DFT results

Task: estimate the r2SCAN meta-GGA result for a (100) slab of orthorhombic YGe in Pnma (15.8 Å film).
Answer: calculated energy gap 0.00 eV
In the lab, bulk YGe (Cmcm) shows a band gap of 0 eV (metallic, no gap).

Q: What does r2SCAN+SOC give for a (001) slab of orthorhombic scandium monogermanide in Pnma (5.4 Å film)?
A: The calculated energy gap is 0.00 eV.

Task: estimate the HSE06 hybrid DFT result for the (110) surface of Ta3Ru in Fm-3m (9.0 Å film).
Answer: calculated energy gap 0.00 eV

Q: What does TM give for a (110) slab of cubic FeCo in Pm3̄m (9.9 Å film)?
A: The calculated energy gap is 0.00 eV.
Measurements on bulk FeCo (phase not stated) find a band gap of 0 eV (metallic, no gap).

Q: What does HSE06 hybrid DFT give for tetragonal Sr₂TeH₂ in I4/mmm?
A: The calculated energy gap is 2.37 eV.

Task: estimate the vdW-DF2 result for monoclinic gadolinium pyrosilicate in P2₁/c.
Answer: calculated energy gap 3.40 eV

Task: estimate the DFT (PBEsol) result for WPd3 in Fmmm.
Answer: calculated energy gap 0.00 eV

Task: estimate the HSE12 result for a (112̄0) slab of hexagonal ScKO₂ in P6₃/mmc (4.8 Å film).
Answer: calculated energy gap 3.58 eV

Q: What does HSE06+D3 give for triclinic AlCdCl₄ in P1̄?
A: The calculated energy gap is 3.81 eV.

Task: estimate the WC result for a (101) slab of tetragonal Zn₃Au₂Nb in P4/mmm (5.5 Å film).
Answer: calculated energy gap 0.00 eV

Task: estimate the HSE06 hybrid DFT result for the (010) surface of Ag2GeSTe2 in Cmc21 (10.9 Å film).
Answer: calculated energy gap 1.20 eV

Q: What does HISS give for a (110) slab of monoclinic CoRh₂Se₆ in C2/m (14.3 Å film)?
A: The calculated energy gap is 0.00 eV.

Task: estimate the HSE06 hybrid DFT result for a (001) slab of tetragonal Sn₂In in I4/mmm (7.4 Å film).
Answer: calculated energy gap 0.00 eV

Q: What does HSE06 hybrid DFT give for the (11-20) surface of TiTa2NbMo4 in R-3m (4.5 Å film)?
A: The calculated energy gap is 0.00 eV.

Task: estimate the HSE06 hybrid DFT result for a (101̄1) slab of rhombohedral AgPt₄ in R3̄m (4.8 Å film).
Answer: calculated energy gap 0.00 eV

Q: What does HSE06 hybrid DFT give for a (001) slab of orthorhombic Ru₆ZrSc₅ in Immm (6.7 Å film)?
A: The calculated energy gap is 0.00 eV.

Task: estimate the DFT-LDA result for monoclinic Y₆AsN₂S₂ in C2/m.
Answer: calculated energy gap 0.00 eV

Q: What does GW (G0W0@r2SCAN) give for a (110) slab of orthorhombic zinc orthostannate in Cmmm (14.4 Å film)?
A: The calculated energy gap is 3.22 eV.

Task: estimate the DFT (PBEsol) result for a (010) slab of monoclinic TiIn₂F₆ in C2/m (11.3 Å film).
Answer: calculated energy gap 1.50 eV

Q: What does HSE06 hybrid DFT give for a (100)-oriented slab of ScGeTe (about 10 Å thick (on the ordered crystal's own axes))?
A: The calculated energy gap is 0.00 eV.

Q: What does BLYP give for a (11-20) film of SrPdSb (about 9 Å thick (on the ordered crystal's own axes), with P for the outermost Sb)?
A: The calculated energy gap is 0.00 eV.

Task: estimate the GW (G0W0@HSE06) result for rhombohedral Nb₂Sr₃O₈ in R3̄m.
Answer: calculated energy gap 6.39 eV

Q: What does HSE06 hybrid DFT give for rhombohedral AlGaAsSb in R3m?
A: The calculated energy gap is 0.48 eV.

Q: What does HSE06 hybrid DFT give for a (100)-oriented slab of Pd₈MnV₂ (about 13 Å thick (on the ordered crystal's own axes), with Ag for the outermost Pd)?
A: The calculated energy gap is 0.00 eV.

Q: What does r2SCAN+rVV10 give for a (100) slab of tetragonal VSiSb in P4/nmm (8.8 Å film)?
A: The calculated energy gap is 0.00 eV.

Task: estimate the WC result for a (010) slab of orthorhombic PdRb₂O₂ in Cmc2₁ (16.8 Å film).
Answer: calculated energy gap 0.80 eV

Task: estimate the N12-SX result for a (111)-oriented slab of MnCs₂Br₆ (about 12 Å thick (on the ordered crystal's own axes)).
Answer: calculated energy gap 1.96 eV

Q: What does rMS-RPBEl give for monoclinic Mo₂V₃Ti₂ in C2/m?
A: The calculated energy gap is 0.00 eV.

Q: What does HSE06 hybrid DFT give for a (001) slab of monoclinic Zn₅Cu₆Ge in P2/m (6.4 Å film)?
A: The calculated energy gap is 0.00 eV.

Task: estimate the HSE06 hybrid DFT result for a (001) slab of orthorhombic SnZr₂ in Pnma (4.6 Å film).
Answer: calculated energy gap 0.00 eV

Task: estimate the HSE06 hybrid DFT result for a (112̄0) slab of rhombohedral SnAu₂Sb in R3m (8.3 Å film).
Answer: calculated energy gap 0.00 eV

Task: estimate the BEEF-vdW result for a (100) slab of tetragonal Ga₂V₃ in P4/mbm (9.8 Å film).
Answer: calculated energy gap 0.00 eV